Simulation summary

According to ωB97M-V//ωB97X-D3(BJ), the gas-phase dissociation SiMe3I⁻ (in loosely held pieces) → SiMe2I⁻ + CH3 (remark: not checked against measurements; the ion is at best metastable; a dipole-bound anion wouldn't show in this basis) has a dissociation energy at 0 K of 1.82 eV.

At the ωB97M-V//ωB97X-D3(BJ) level, gas-phase bond cleavage in InF2Cl⁻ yielding InF2 + Cl⁻ (remark: not checked against measurements) shows a dissociation energy at 0 K of 2.47 eV.

At the ωB97M-V//ωB97X-D3(BJ) level, the Mo(PF3)2 + PF3⁺ product channel in the gas-phase dissociation of Mo(PF3)3⁺ (remark: not checked against measurements; a ground state's spin is unsure) shows a dissociation energy at 0 K of 5.95 eV.

According to ωB97M-V//ωB97X-D3(BJ), Br⁺ elimination from HfBr2⁺ in vacuum to yield HfBr (remark: not checked against measurements; includes a large, rough spin-orbit shift) has a dissociation energy at 0 K of 8.66 eV.